1. amorphous Si₂N₂O surface with 1.7 NH₂/nm², 3.4 OH/nm² and 3.4 NH/nm², etch step (*N)(*O)2Si(NH2) + HCl(g) → (*N)(*O)2SiCl + NH3(g) (HCl replacing NH2), central Si with r(Si–O) = 1.63, 1.64 Å and r(Si–N) = 1.71, 1.72 Å before reaction, scissile bond 1.71 Å, A_cell = 1.18 nm²: rev-vdW-DF2//r2SCAN+rVV10 (remark: not checked against measurements; its edge-sharing tetrahedra may be unusually reactive; one patch of a glass that a learned potential made; one site of one small amorphous model; the surface is metastable, as it has a lower form) ΔE (separated reactants → separated products) -0.40 eV, reaction energy from separated reactants to adsorbed products -0.93 eV, E_des of the gaseous product 0.53 eV
2. β-Si3N4(0001) with 6.0 NH2 and 6.0 NH per nm², etch step (*N)2(*NH)Si(SH) + HF(g) + H2O(g) → (*N)2SiF(SH) + *NH2 + H2O(g) (HF breaking the Si-N back bond (to *NH), with H2O as the proton's relay), 1.50 nm² cell: RPBE//r2SCAN+rVV10 (remark: not checked against measurements; the path runs on past a lower adduct) ΔE (separated reactants → separated products) 1.78 eV, reaction energy from separated reactants to adsorbed products 1.63 eV, E_des of the gaseous product 0.15 eV
3. α-TeO₂, P substitutional on O (P(O)): DD-RSH-CAM (remark: this charge state isn't settled) shortest P–O bond length, q = +3 1.49 Å, P off-site displacement, q = +3 1.91 Å, shortest P–O bond length, q = +1 1.49 Å, P off-site displacement, q = +1 1.79 Å
4. rearranged form of amorphous HfO2 with F, then modified (added HF: 3.3 per nm²), recoil ejection of OH from the surface, T = 0 K, supercell area 1.19 nm², one trajectory following a 8.114 eV outward normal recoil of the whole OH species, with its O atom 3.07 Å deeper than the topmost atom and 3 O–Hf bonds to the surface: r2SCAN molecular dynamics (remark: a learned potential made the glass) maximum retarding force on the recoiling OH fragment 4.25 eV/Å, outward z-displacement of OH at the point of maximum force 1.07 Å, OH desorption angle, measured from the normal as it comes clear 38 deg, translational kinetic energy of OH parallel to the surface at the moment of escape 0.26 eV, ro-vibrational KE of OH upon detachment from the surface 0.16 eV, kinetic energy in the slab upon escape of the OH species 0.34 eV
5. Si₀.₅Ge₀.₅(100) p(2×2) buckled-dimer surface with 8.2 H atoms nm⁻² adsorbed on the initially clean surface, A = 1.23 nm² per surface cell: HSE06//r2SCAN+rVV10 (remark: a rebuilt layer, which a real surface needn't reach; one random arrangement of the alloy; r2SCAN+rVV10 missed its lab check on level shifts) vacuum-level shift ΔE_vac from the unmodified surface, with the slab-interior potential as reference -0.26 eV
6. amorphous In-Ga-Zn-O (In:Ga:Zn = 2:3:1), O atom (neighbours Ga at 1.87 Å (which has 6 O), In at 2.08 Å (6 O), In at 2.12 Å (5 O); 3.84 Å from the defect) at an O vacancy (charge +2; the missing O was bonded to 2 In and 2 Zn; nearest metals In at 1.8 Å, Zn at 2.0 Å, Zn at 2.3 Å, In at 3.0 Å and Ga at 3.3 Å): r²SCAN (remark: not checked against measurements; a learned potential made the glass; without the cell's charged background, about 0.2 eV higher per unit of positive charge; with the core hole its sign may differ) initial-state O 1s core-level shift (CLS) from the mean O binding energy in the defect-free film -0.66 eV, initial-state ΔBE(O 1s) vs. the same atom without the defect -0.65 eV
7. P42/nmc polymorph of HfO₂ with an overall cation-site La occupancy of 12.5%, a compensating O-site vacancy fraction of 3.12% and the dopants ordered to fill contiguous cation planes one at a time, perpendicular to the polar polymorph's c axis, Hf₂₈La₄O₆₂ periodic cell, no epitaxial constraint, relaxed lattice: r2SCAN+rVV10 (remark: the tetragonal cell is distorted, and is tetragonal only on average; the atoms moved further after the cell was relaxed, which leaves some stress) effective coordination number of La 7.3, average first-shell bond length of La 2.437 Å, effective coordination number of Hf 6.6, average first-shell bond length of Hf 2.134 Å, effective coordination number of O 3.3, average first-shell bond length of O 2.148 Å
8. α-Al₂O₃(0001) hydroxylated to 15.3 bridging OH/nm², reaction O-H* + GeBr4 → O-GeBr3* + HBr (first ligand exchange), lateral cell size 1.37 nm²: r2SCAN+rVV10 vibrational zero-point contribution to the adsorption energy ΔE_ads in the pre-reaction complex 0.01 eV, ΔZPE (separated reactants → separated products) -0.15 eV
9. hexagonal GaN, F–vacancy defect pair (F(N)–Va(Ga)), charge-state-specific ground-state geometry: r²SCAN (remark: not checked against measurements) relaxation volume in charge state 0 4.0 Å^3, formation energy sensitivity to equibiaxial tensile strain in the (001) plane for the defect with charge 0, ∂E_form/∂ε -73 meV/%, dE_f/dε for uniaxial stress ∥ [100] (ε > 0 in tension, q = 0, min. over orientations) -38 meV/%, rate of change of the formation energy with uniaxial-stress tensile strain along [100], q = 0, highest value over orientations -3 meV/%
10. trigonal Ta₂C (No. 164), diffusion of interstitial B, highest-energy transition state of (001) in-plane migration, B neighboring 2 Ta: r²SCAN (remark: rough, from a coarse k-mesh) V_rel 10.7 Å^3
11. amorphous In-Ga-Zn oxide (In:Ga:Zn = 3:2:1), In atom (bonded to 5 O and 1 H; to 5 O without the defect; 1.88 Å from the defect) at an O vacancy with one H 2.3 Å away (charge -1; as H on metal; the missing O was bonded to 2 In and 2 Ga; the metals nearest to the vacant site are In at 1.8 Å, Ga at 2.2 Å, In at 2.4 Å, Ga at 2.4 Å and In at 2.8 Å): r²SCAN (remark: not checked against measurements; a learned potential made the glass; metals trap two of the electrons, and in HSE06 such forms are almost never as stable as charge +1; without the cell's charged background, about 0.2 eV higher per unit of positive charge; with the core hole its sign may differ) initial-state In 1s core-level shift (CLS) from the mean In binding energy in the defect-free film 0.23 eV, initial-state ΔBE(In 1s) vs. the same atom without the defect -0.07 eV
12. amorphous Ta₂O₅ bearing 4.7 OH groups per square nanometer, C atom (in C2H5Al; bonded to 2 H, C and Al) of the adsorbed product of the step O-H* + O-AlEt2* → (O)2AlEt* + C2H6 (earlier: AlEt3 monomer binds at O-H and loses Et as C2H6), surface coverage 0.79 nm⁻²: r2SCAN+rVV10 (remark: one small patch, and a learned potential made the glass; the surface is metastable, as it has a lower form; the product may have lower forms) bond length d(C-H) 1.10 Å, carbon–carbon bond length 1.54 Å, bond length d(C-Al) 1.95 Å, height z (z = 0 at the top heavy atom of the adsorbate-free surface) 0.1 Å
13. product complex of the gas-phase silylation Ta((CH3)3CN)(N(CH3)2)3 + SiHCl3 → Ta((CH3)3CN)(N(CH3)2)2(SiCl3) + HN(CH3)2, S = 0: ωB97X-D3(BJ) interatomic distance R(Ta-N) for the bond cleaved during the reaction 2.36 Å, bond order (Mayer) of the Ta–N bond broken on going from reactants to products 0.40, interatomic distance R(H-Si) for the bond cleaved during the reaction 2.79 Å, bond order (Mayer) of the H–Si bond broken on going from reactants to products 0.00, distance between the Ta and Si atoms that become bonded in the reaction 2.64 Å, MBO(Ta–Si) for the bond formed during the reaction 0.84
14. second intermediate in the aqueous cleavage of the Si-O bond of Si(OH)3-OH by HF2⁻, 6 further explicit waters, etchant at 1 mol/L, associative path; at this point: adduct: B3LYP-D4/C-PCM Si–O_LG distance (LG: leaving group) 1.876 Å, Si-F bond length (entering group) 1.705 Å, ∠(new bond, bond to LG) 177 deg
15. [Fe(CH₂N₅)(OH)(H₂O)₄]⁰(aq), octahedral, quintet, ligand bound by 1 ring N; ligand, in any protonation state: 5-aminotetrazolate: ωB97M-V/SMD//B3LYP-D4 with no outer waters partial charge on Fe from IAO population analysis 1.38 e, intrinsic atomic orbital charge on the 5-aminotetrazolate ligand -0.79 e, IAO group charge averaged over the water ligands 0.04 e, hydroxide ligand IAO charge -0.77 e, partial charge on the most positive H atom from intrinsic atomic orbital analysis 0.428 e, Fe spin population 3.77
16. baddeleyite (ZrO₂), Pb substitutional on Zr (Pb(Zr)), charge +1, spin 1/2, about C1 symmetry, nucleus: O with 3 Zr at 2.06 to 2.14 Å, 4.94 Å from the atom with the most spin: HSE06 isotropic ¹⁷O hyperfine constant A_iso -3.04 MHz, uniaxial hyperfine constant b of the oxygen-17 nucleus (A∥ = a + 2b) -3.61 MHz, eQV_zz/h at the ¹⁷O nucleus 0.63 MHz, quadrupolar asymmetry parameter ηQ 0.72, net unpaired spin inside the atomic Voronoi polyhedron 0.020 electrons, PAW-sphere s spin population of the atom 0.001 electrons